According to rev-vdW-DF2//r²SCAN+rVV10, the reaction Hf(NMe2)4 → Hf(NMe2)3* + NMe2* (Hf(NMe2)4 = tetrakis(dimethylamido)hafnium) at a full inhibitor layer of C6H6 (bound by C6H6 → C6H6*; 2.5 per nm²) on clean Ru(0001) (in-plane cell area 1.57 nm²) (remark: not checked against measurements; the inhibitors move aside, over an unknown barrier) has an adsorbed-product state energy with respect to the isolated reactants of 0.68 eV. According to RPBE//rev-vdW-DF2, the reaction NH3* + I* → NH2* + HI* on Mo(110) (remark: not checked against measurements) has an energy of reaction with all species adsorbed separately of 1.72 eV.